First-principles data

At the r2SCAN with semicore states level, a Ga atom (bonded to 4 O at 1.81 to 1.90 Å) (the lower in coupling of 2 such) in amorphous InGaZnO4 (defect-free, quenched sample 5) (remark: such values missed their lab check; a learned potential made the glass) shows a quadrupole coupling C_Q of ⁷¹Ga of -14.7 MHz.

At the transition-state theory on HSE06-D3(BJ)//r2SCAN+rVV10 level, TiCl4 adsorbed on a full inhibitor layer of bis(dimethylamino)dimethylsilane (bound by SiMe2(NMe2)2 + H* → SiC4H12N* + C2H7N; 2.1 per nm²), less one molecule per cell, on amorphous SiO2 with 4.1 OH/nm² (1.45 nm² cell, gas at 10 Pa) (remark: not checked against measurements; one patch of a glass that a learned potential made; the reference layer relaxed to a lower form; the slab has a lower form; with estimated vibrations) shows a log10 of the equilibrium fractional coverage by the intact molecule, ignoring reactions (250 °C) of -7.0.

At the r2SCAN+rVV10 level, a freestanding HfO2 membrane with (111) faces and 5 cation layers, derived from the centrosymmetric Pbcn polymorph (indexed on a 4.9 × 5.7 × 5.2 Å cell, with 2 × (O replaced by NH) on each face per 48 Å² cell) (remark: not checked against measurements; it may have no barrier to the lower form; sensitive to the arrangement of H; only metastable) shows a mean bond length of N bound to 3 cations (at the face with the higher vacuum level) of 2.08 Å, a mean Bader charge of N bound to 3 cations (at the face with the higher vacuum level) of -1.71 e, a mean bond length of NH2 bound to 2 cations (at the face with the higher vacuum level) of 2.25 Å, a mean Bader charge of NH2 bound to 2 cations (at the face with the higher vacuum level) of -0.62 e, a mean bond length of O bound to 2 cations (at the face with the higher vacuum level) of 1.99 Å and a mean Bader charge of O bound to 2 cations (at the face with the higher vacuum level) of -1.28 e.

According to optB88-vdW//r2SCAN+rVV10, the reaction [C6H6N]* + Ru(cymene)(chd) → [C6H6N]Ru(cymene)* + chd (Ru(cymene)(chd) = (1,3-cyclohexadiene)(p-cymene)ruthenium) at a full inhibitor layer of aniline (bound by aniline → C6H6N* + ½ H2; 1.9 per nm²) on clean ruthenium (0001) surface (1.57 nm² cell) (remark: not checked against measurements; from a constrained structure, not a true saddle) has a transition-state energy (relative to the separated reactants) of 1.02 eV and an activation barrier (from the adsorbed state) of 2.33 eV.